Calculated properties

ωB97X-D3(BJ) gives the transition state of the gas-phase protolysis BBr3 + CH3C(O)OH → BBr2OC(CH3)(O) + HBr (singlet path) a r_H–Br (forming bond) of 1.54 Å and a Mayer bond order of the forming H-Br bond of 0.73.

ωB97X-D3(BJ) predicts that the WBr3F2···HF precursor complex on the gas-phase protolysis pathway to WBr2F3 + HBr (2S+1 = 2) has a hydrogen–bromine distance for the bond that the reaction forms of 2.41 Å and a Mayer bond order (MBO) of the H–Br bond created during the reaction of 0.08.

ωB97X-D3(BJ) gives the reactant complex of the gas-phase protolysis Sc(CH3O)Br2 + CH3OH → Sc(CH3O)2Br + HBr (singlet) a hydrogen–bromine distance for the bond that the reaction forms of 2.97 Å and a Mayer bond order (MBO) of the H–Br bond created during the reaction of 0.00.